First-principles data

Si5Ge4Sn (Imm2), at 4 GPa / GW (G0W0@HSE06) / calculated band gap: 0.62 eV